CuAg in Fd-3m by WC (remark: doubtful) -> density of states N(E) averaged over approximately EF ± 0.2 eV 0.317 states/eV per atom
Sc2SiTe in R3m, at the lattice parameters of Sc2GeTe by revTPSS -> density of states N(E) averaged over approximately EF ± 0.2 eV 0.319 states/eV per atom, average electron speed at the Fermi level 4.068 10⁵ m/s
NbNi in P2_1/m, at the lattice parameters of MoNi by r²SCAN -> density of states N(E) averaged over approximately EF ± 0.2 eV 0.952 states/eV per atom, average electron speed at the Fermi level 3.370 10⁵ m/s
Pb5Si3 in Amm2 by HSE06 -> density of states N(E) averaged over approximately EF ± 0.2 eV 0.388 states/eV per atom
Au2AgCuIn2 in C2 by AM05 -> density of states N(E) averaged over approximately EF ± 0.2 eV 0.248 states/eV per atom
TaMoIr2 in I-4m2 by r²SCAN+rVV10 -> density of states N(E) averaged over approximately EF ± 0.2 eV 0.827 states/eV per atom, average electron speed at the Fermi level 4.135 10⁵ m/s
WIr2Si2 in P-3m1 by vdW-DF-cx -> density of states N(E) averaged over approximately EF ± 0.2 eV 0.720 states/eV per atom
YCu2GeP in I4mm by LAK -> density of states N(E) averaged over approximately EF ± 0.2 eV 0.411 states/eV per atom
TaNTe in R-3m by vdW-DF-cx -> density of states N(E) averaged over approximately EF ± 0.2 eV 0.304 states/eV per atom
TaNbNi2 in P4/mmm by TPSS -> density of states N(E) averaged over approximately EF ± 0.2 eV 0.912 states/eV per atom
Ce2Rh in R-3m by TM -> density of states N(E) averaged over approximately EF ± 0.2 eV 2.541 states/eV per atom, average electron speed at the Fermi level 1.484 10⁵ m/s
Rh in P6_3/mmc, +2% equibiaxial strain in (0001), other strain components zero by HSE03 -> density of states N(E) averaged over approximately EF ± 0.2 eV 1.270 states/eV per atom, average electron speed at the Fermi level 4.154 10⁵ m/s
ZrRhPdCu in Pmmm by HSE06 -> density of states N(E) averaged over approximately EF ± 0.2 eV 0.145 states/eV per atom
ZrVSb in I4/mmm by LDA -> density of states N(E) averaged over approximately EF ± 0.2 eV 0.652 states/eV per atom
FeGa2O4 in P-3m1 by TASK -> density of states N(E) averaged over approximately EF ± 0.2 eV 0.347 states/eV per atom, spin polarization P close to the Fermi level -86.69 %, largest atomic spin magnetic moment 3.896 μ_B
TaPt2Cu in Pmmm by HISS+SOC -> density of states N(E) averaged over approximately EF ± 0.2 eV 0.329 states/eV per atom, average electron speed at the Fermi level 7.932 10⁵ m/s
CaFe2Si2 in I4/mmm by GGA-PBEsol -> density of states N(E) averaged over approximately EF ± 0.2 eV 0.832 states/eV per atom, spin polarization P close to the Fermi level -43.35 %, largest atomic spin magnetic moment 0.731 μ_B
rock salt HgS in Fm-3m by LAK -> density of states N(E) averaged over approximately EF ± 0.2 eV 0.454 states/eV per atom, average electron speed at the Fermi level 4.302 10⁵ m/s
Mg6Ag2Pd in P-3m1 by LDA -> density of states N(E) averaged over approximately EF ± 0.2 eV 0.307 states/eV per atom
Li2PdGa in F-43m by rSCAN -> density of states N(E) averaged over approximately EF ± 0.2 eV 0.345 states/eV per atom, average electron speed at the Fermi level 9.038 10⁵ m/s
beta-Sn, under biaxial strain of +2.4% in the (100) plane by r²SCAN -> density of states N(E) averaged over approximately EF ± 0.2 eV 0.449 states/eV per atom, average electron speed at the Fermi level 13.13 10⁵ m/s, Drude plasma energy ħω_p averaged over directions 8.958 eV, direction-averaged ρλ 8.786 10⁻¹⁶ Ω m², energy relative to the unstrained structure 5.244 meV atom⁻¹, mean biaxial stress (tension positive) 1.182 GPa
LaAuGa6 in P4/mmm, 10 GPa by GGA-PBEsol -> density of states N(E) averaged over approximately EF ± 0.2 eV 0.249 states/eV per atom
CoN in F-43m by BEEF-vdW -> density of states N(E) averaged over approximately EF ± 0.2 eV 0.764 states/eV per atom, average electron speed at the Fermi level 4.797 10⁵ m/s
TaNbCo6 in Fm-3m by AM05 -> density of states N(E) averaged over approximately EF ± 0.2 eV 1.029 states/eV per atom